DFT results

clean Si(001)-2×1, band of the scissor of GeH2 bonded to two Ge (mixed with the scissor of GeH2 bonded to Ge; one mode per cell) at the reacting site after the step Ge2H6(g) → Ge2H5* + H* (at the two atoms of one dimer (bare Si and bare Ge)), 2.4 nm² cell | PBEsol (remark: the product may have lower forms) | harmonic wavenumber 812 cm-1
hydrolytic Si–O bond scission of Si(OH)<sub>3</sub>-OH by H<sub>3</sub>O⁺ in aqueous acid, microsolvated by 6 extra waters, 1 mol/L etchant, associative route, not the most favorable path found | LC-ωPBE-D3(BJ)/SMD//B3LYP-D4 (remark: this method missed its lab check; probably too high, as the hydronium must stay beside the bond) | largest free energy barrier at 25 °C measured from the reactants or any preceding minimum 68.9 kJ mol⁻¹
the reactant complex of the gas-phase ligand exchange RhF6 + SiCl4 → RhClF5 + SiCl3F, quartet | ωB97X-D3(BJ) | Si–F distance (bond formed in the reaction) 1.78 Å | Si–F Mayer BO (bond made in the reaction) 0.65
α-quartz SiO<sub>2</sub>, (Sn<sub>Si</sub> + Cu<sub>i</sub>) complex, charge 0, spin 1/2, about C1 symmetry, nucleus: O with 1 Si at 1.61 Å, 1 Cu at 1.97 Å and 1 Sn at 2.10 Å, 2.1 Å from the atom with the most spin | r²SCAN on HSE06 geometries (remark: this charge is never the stable one; the sign means little, as η is near 1) | ¹⁷O C<sub>Q</sub> -3.90 MHz
Mo(cyclo[CCHCHCHCH])Cp adsorbed on Mo/Si-terminated tetragonal MoSi2(110) | rev-vdW-DF2 (remark: this method missed its lab check; an adsorbate's ring lies on the surface, and has nearly left its metal) | formation energy w.r.t. Mo(s) + CH<sub>4</sub>(g) + H<sub>2</sub>(g) 9.76 eV
gas-phase dissociation PdCl2(cod)⁺ → PdCl2⁺ + cod, cod: 1,5-cyclooctadiene | ωB97M-V//ωB97X-D3(BJ) (remark: not checked against measurements) | dissociation energy at 0 K 4.68 eV
rock-salt GaN doped with 4.17 at.% Dy (cation basis), cell and ions relaxed to zero stress, single Ga<sub>46</sub>Dy<sub>2</sub>N<sub>48</sub> SQS cell | r²SCAN (remark: the same calculation in r2SCAN+rVV10 missed its lab check) | relative energy with respect to the wurtzite phase 880.7 meV per formula unit
interfacial Al at coincident W(001)/TiN(001), ground-state interstitial site, one solute per 0.80 nm² of interface, 8:9 surface-cell match, rotation angle 45°, TiN under -0.2% and -0.2% in-plane strain | r²SCAN (remark: not checked against measurements; an idealized interface, with no sites tried inside the TiN) | impurity segregation energy with respect to the substitutional position in bulk W (negative = attractive) -0.85 eV
cubic Rh in Fm-3m, #225, Bi diffusion by exchange with a vacancy, occupying the Rh lattice site, associated with a missing Rh atom | r²SCAN (remark: this method missed its lab check on differences between solutes) | diffusion activation energy at the equilibrium vacancy concentration 3.20 eV | activation energy for diffusion with a frozen-in vacancy concentration 1.36 eV
the product complex of the gas-phase ligand exchange PtF6 + SiH2Cl2 → PtClF5 + SiH2ClF, triplet | PBE0-D3(BJ)//ωB97X-D3(BJ) (remark: not checked against measurements; strong spin-orbit coupling is left out) | enthalpy relative to the separated reactants at 298 K -165.9 kJ mol⁻¹
alpha-Al<sub>2</sub>O<sub>3</sub>, (N<sub>O</sub> + Zn<sub>Al</sub>) complex, charge -1, spin 1/2, about C1 symmetry, nucleus: Al with 5 O at 1.87 to 1.98 Å and 1 N at 1.88 Å, 1.88 Å from the atom with the most spin | HSE06 (remark: the isotropic part lacks core polarization) | isotropic hyperfine parameter a for ²⁷Al -27.2 MHz | axial part b of the aluminum-27 hyperfine interaction (A∥ = A<sub>iso</sub> + 2b) 1.32 MHz
amorphous Ga-Zn-O with Ga:Zn = 5:1, O atom (bonded to 2 Ga and 1 Zn; 2.67 Å from the defect) at an O vacancy holding one H (charge +1; as H on metal; the missing O was bonded to 3 Ga; nearest metals Ga at 1.6 Å, Ga at 1.9 Å, Ga at 2.3 Å, Ga at 3.2 Å and Ga at 3.6 Å) | HSE06 on r²SCAN geometries (remark: such values missed their lab check; a learned potential made the glass; includes a lasting rearrangement of the glass) | ¹⁷O quadrupolar coupling constant C_Q 5.44 MHz